Relaxed structures from a DFT study of AlH(CH3) adsorbed on Al-terminated RuAl(100) precovered with 13.0 F per nm²

They can include metastable forms and reference structures, such as a clean host or a free molecule. Learned potentials proposed many of the starting structures, and made any amorphous part.

A slab (Al49CF14H4Ru36), relaxed in rev-vdW-DF2 with the first 48 atoms held:
104
Lattice="10.7907 0 0 -4.1503 9.9606 0 0 0 27.5" pbc="T T F"
Al 0 0 6
Al 4.15 0.83 6
Al 8.3 1.66 6
Al 1.66 2.49 6
Al 5.81 3.32 6
Al -0.83 4.15 6
Al 3.32 4.98 6
Al 7.471 5.81 6
Al 0.83 6.64 6
Al 4.98 7.471 6
Al -1.66 8.3 6
Al 2.49 9.131 6
Ru 2.075 0.415 7.496
Ru 6.225 1.245 7.496
Ru -0.415 2.075 7.496
Ru 3.735 2.905 7.496
Ru 7.886 3.735 7.496
Ru 1.245 4.565 7.496
Ru 5.395 5.395 7.496
Ru -1.245 6.225 7.496
Ru 2.905 7.056 7.496
Ru 7.055 7.886 7.496
Ru 0.415 8.716 7.496
Ru 4.565 9.546 7.496
Al 0 0 8.993
Al 4.15 0.83 8.993
Al 8.3 1.66 8.993
Al 1.66 2.49 8.993
Al 5.81 3.32 8.993
Al -0.83 4.15 8.993
Al 3.32 4.98 8.993
Al 7.471 5.81 8.993
Al 0.83 6.64 8.993
Al 4.98 7.471 8.993
Al -1.66 8.3 8.993
Al 2.49 9.131 8.993
Ru 2.075 0.415 10.489
Ru 6.225 1.245 10.489
Ru -0.415 2.075 10.489
Ru 3.735 2.905 10.489
Ru 7.886 3.735 10.489
Ru 1.245 4.565 10.489
Ru 5.395 5.395 10.489
Ru -1.245 6.225 10.489
Ru 2.905 7.056 10.489
Ru 7.055 7.886 10.489
Ru 0.415 8.716 10.489
Ru 4.565 9.546 10.489
Al 10.783 0.009 11.965
Al 4.118 0.826 11.985
Al 8.299 1.623 11.99
Al 1.649 2.494 11.965
Al 5.777 3.304 11.99
Al -0.796 4.167 11.99
Al 3.332 4.976 11.965
Al 7.472 5.848 11.99
Al 0.863 6.645 11.985
Al 4.988 7.461 11.965
Al -1.668 8.332 11.985
Al 2.498 9.099 11.985
Ru 7.886 3.735 13.424
Ru 1.979 0.479 13.543
Ru 6.215 1.23 13.457
Ru -0.42 2.079 13.469
Ru 3.659 2.926 13.521
Ru 1.322 4.545 13.521
Ru 5.401 5.392 13.469
Ru -1.235 6.24 13.457
Ru 3.001 6.991 13.543
Ru 7.007 7.948 13.521
Ru 0.415 8.716 13.515
Ru 4.614 9.483 13.521
Al 4.125 0.882 14.845
Al 0.855 6.588 14.845
Al -1.718 8.303 14.845
Al 2.548 9.127 14.844
Al 8.201 1.697 14.989
Al 5.883 3.243 14.99
Al -0.902 4.228 14.989
Al 7.57 5.774 14.989
H 0.415 8.716 15.121
Al 10.574 0.141 15.329
Al 1.447 2.636 15.329
Al 3.534 4.834 15.329
Al 5.197 7.33 15.329
F 7.047 2.478 16.248
F -2.067 4.992 16.248
F 9.263 1.131 16.329
F 0.029 3.466 16.328
F 4.952 4.005 16.329
F 6.508 6.34 16.328
F 1.057 1.094 16.356
F 2.49 3.736 16.427
F 3.923 6.377 16.356
F 5.811 8.716 16.427
F 4.214 0.496 16.632
F 0.765 6.975 16.632
F -1.326 8.368 16.632
F 2.157 9.061 16.631
Al 0.415 8.717 17.294
C 0.422 8.735 19.216
H 0.76 7.773 19.628
H -0.581 8.935 19.618
H 1.095 9.515 19.6

A slab (Al49CF14H4Ru36), relaxed in rev-vdW-DF2 with the first 48 atoms held:
104
Lattice="10.7907 0 0 -4.1503 9.9606 0 0 0 27.5" pbc="T T F"
Al 0 0 6
Al 4.15 0.83 6
Al 8.3 1.66 6
Al 1.66 2.49 6
Al 5.81 3.32 6
Al -0.83 4.15 6
Al 3.32 4.98 6
Al 7.471 5.81 6
Al 0.83 6.64 6
Al 4.98 7.471 6
Al -1.66 8.3 6
Al 2.49 9.131 6
Ru 2.075 0.415 7.496
Ru 6.225 1.245 7.496
Ru -0.415 2.075 7.496
Ru 3.735 2.905 7.496
Ru 7.886 3.735 7.496
Ru 1.245 4.565 7.496
Ru 5.395 5.395 7.496
Ru -1.245 6.225 7.496
Ru 2.905 7.056 7.496
Ru 7.055 7.886 7.496
Ru 0.415 8.716 7.496
Ru 4.565 9.546 7.496
Al 0 0 8.993
Al 4.15 0.83 8.993
Al 8.3 1.66 8.993
Al 1.66 2.49 8.993
Al 5.81 3.32 8.993
Al -0.83 4.15 8.993
Al 3.32 4.98 8.993
Al 7.471 5.81 8.993
Al 0.83 6.64 8.993
Al 4.98 7.471 8.993
Al -1.66 8.3 8.993
Al 2.49 9.131 8.993
Ru 2.075 0.415 10.489
Ru 6.225 1.245 10.489
Ru -0.415 2.075 10.489
Ru 3.735 2.905 10.489
Ru 7.886 3.735 10.489
Ru 1.245 4.565 10.489
Ru 5.395 5.395 10.489
Ru -1.245 6.225 10.489
Ru 2.905 7.056 10.489
Ru 7.055 7.886 10.489
Ru 0.415 8.716 10.489
Ru 4.565 9.546 10.489
Al 10.783 0.009 11.965
Al 4.118 0.826 11.985
Al 8.299 1.623 11.99
Al 1.649 2.494 11.965
Al 5.777 3.304 11.99
Al -0.796 4.167 11.99
Al 3.332 4.976 11.965
Al 7.473 5.848 11.99
Al 0.863 6.645 11.985
Al 4.989 7.461 11.965
Al -1.668 8.332 11.985
Al 2.498 9.099 11.985
Ru 7.885 3.735 13.424
Ru 1.979 0.479 13.542
Ru 6.215 1.23 13.457
Ru -0.42 2.079 13.469
Ru 3.659 2.926 13.521
Ru 1.322 4.545 13.521
Ru 5.401 5.392 13.469
Ru -1.235 6.24 13.457
Ru 3.001 6.991 13.542
Ru 7.008 7.948 13.522
Ru 0.415 8.716 13.515
Ru 4.614 9.483 13.521
Al 4.125 0.882 14.845
Al 0.855 6.588 14.845
Al -1.717 8.303 14.845
Al 2.548 9.127 14.845
Al 8.201 1.697 14.99
Al 5.882 3.243 14.99
Al -0.902 4.228 14.989
Al 7.57 5.774 14.989
H 0.416 8.717 15.121
Al 10.574 0.141 15.33
Al 1.447 2.636 15.329
Al 3.534 4.834 15.329
Al 5.197 7.33 15.329
F 7.047 2.478 16.248
F -2.067 4.992 16.248
F 9.263 1.131 16.329
F 0.029 3.466 16.328
F 4.952 4.005 16.329
F 6.508 6.34 16.329
F 1.057 1.094 16.356
F 2.49 3.736 16.427
F 3.923 6.377 16.356
F 5.811 8.716 16.427
F 4.214 0.496 16.632
F 0.765 6.975 16.632
F -1.326 8.369 16.632
F 2.158 9.062 16.632
Al 0.417 8.717 17.294
C 0.433 8.725 19.216
H 1.025 7.888 19.614
H -0.582 8.64 19.63
H 0.873 9.656 19.604

A slab (Al48F14Ru36), relaxed in rev-vdW-DF2 with the first 48 atoms held:
98
Lattice="10.7907 0 0 -4.1503 9.9606 0 0 0 27.5" pbc="T T F"
Al 0 0 6
Al 4.15 0.83 6
Al 8.3 1.66 6
Al 1.66 2.49 6
Al 5.81 3.32 6
Al -0.83 4.15 6
Al 3.32 4.98 6
Al 7.471 5.81 6
Al 0.83 6.64 6
Al 4.98 7.471 6
Al -1.66 8.3 6
Al 2.49 9.131 6
Ru 2.075 0.415 7.496
Ru 6.225 1.245 7.496
Ru -0.415 2.075 7.496
Ru 3.735 2.905 7.496
Ru 7.886 3.735 7.496
Ru 1.245 4.565 7.496
Ru 5.395 5.395 7.496
Ru -1.245 6.225 7.496
Ru 2.905 7.056 7.496
Ru 7.055 7.886 7.496
Ru 0.415 8.716 7.496
Ru 4.565 9.546 7.496
Al 0 0 8.993
Al 4.15 0.83 8.993
Al 8.3 1.66 8.993
Al 1.66 2.49 8.993
Al 5.81 3.32 8.993
Al -0.83 4.15 8.993
Al 3.32 4.98 8.993
Al 7.471 5.81 8.993
Al 0.83 6.64 8.993
Al 4.98 7.471 8.993
Al -1.66 8.3 8.993
Al 2.49 9.131 8.993
Ru 2.075 0.415 10.489
Ru 6.225 1.245 10.489
Ru -0.415 2.075 10.489
Ru 3.735 2.905 10.489
Ru 7.886 3.735 10.489
Ru 1.245 4.565 10.489
Ru 5.395 5.395 10.489
Ru -1.245 6.225 10.489
Ru 2.905 7.056 10.489
Ru 7.055 7.886 10.489
Ru 0.415 8.716 10.489
Ru 4.565 9.546 10.489
Al 10.781 0.013 11.946
Al 1.644 2.494 11.946
Al 3.336 4.976 11.946
Al 4.99 7.457 11.946
Al 4.106 0.824 11.998
Al 8.301 1.624 11.994
Al 5.776 3.307 11.994
Al -0.796 4.164 11.994
Al 7.47 5.847 11.994
Al 0.874 6.647 11.998
Al -1.671 8.344 11.998
Al 2.501 9.088 11.998
Ru 6.204 1.213 13.436
Ru 7.886 3.735 13.417
Ru -1.223 6.258 13.436
Ru 1.966 0.488 13.525
Ru -0.411 2.072 13.466
Ru 3.643 2.93 13.501
Ru 1.338 4.541 13.501
Ru 5.391 5.398 13.466
Ru 3.015 6.982 13.525
Ru 6.997 7.962 13.501
Ru 0.415 8.716 13.518
Ru 4.624 9.47 13.501
Al 4.131 0.819 14.913
Al 0.849 6.652 14.914
Al -1.657 8.323 14.914
Al 2.487 9.108 14.913
Al 8.183 1.674 14.995
Al 5.868 3.217 14.995
Al -0.888 4.253 14.994
Al 7.588 5.797 14.994
Al 10.589 0.124 15.382
Al 1.469 2.629 15.381
Al 3.512 4.842 15.382
Al 5.182 7.348 15.382
F 7.05 2.482 16.221
F -2.069 4.989 16.221
F 1.075 1.082 16.332
F 9.293 1.144 16.298
F 0.029 3.433 16.298
F 4.952 4.038 16.298
F 6.479 6.327 16.298
F 3.905 6.389 16.332
F 2.49 3.736 16.435
F 5.811 8.716 16.435
F 4.074 1.123 16.562
F 0.905 6.348 16.562
F -1.959 8.257 16.562
F 2.79 9.172 16.562
